First-principles data

monoclinic In4S4TeSe (space group C2/m, No. 12) was studied in DFT (PBEsol) (remark: without LO-TO splitting), where its ω_max(Γ) equals 302 cm⁻¹.

PbHg4S3Se2 (space group C2/m) was studied in PET-OMat-S (machine-learned potential) (remark: without LO-TO splitting), where its ω_max(Γ) equals 191 cm⁻¹.

rhombohedral hafnium gallium carbide Hf5Ga2C3 (space group R-3m, No. 166) was studied in DFT (r2SCAN) (remark: without LO-TO splitting), where its ω_max(Γ) equals 624 cm⁻¹.

Within DFT (PBEsol), Ga3Al2As2Sb3 (space group R3m) (remark: without LO-TO splitting) is found to have an ω_max(Γ) of 348 cm⁻¹.

Within hybrid DFT (HSE06), Hf2PtAl3 (space group Cmmm) (on the lattice of Ti2PtAl3) (remark: without LO-TO splitting) is found to have an ω_max(Γ) of 373 cm⁻¹.

Within DFT (PBEsol), monoclinic strontium iron copper oxide Sr3FeCu2O6 (space group C2/m, No. 12) (in the Ca3FeCu2O6 lattice) (remark: without LO-TO splitting) is found to have an ω_max(Γ) of 614 cm⁻¹.

Ba2SnO4 (space group Pbam) was studied in DFT (PBEsol) (remark: without LO-TO splitting), where its ω_max(Γ) equals 564 cm⁻¹.

tetragonal ScMgNO (space group P4/mmm, No. 123) (at a pressure of 5 GPa) was studied in PET-OMAD-S (machine-learned potential) (remark: without LO-TO splitting), where its ω_max(Γ) equals 560 cm⁻¹.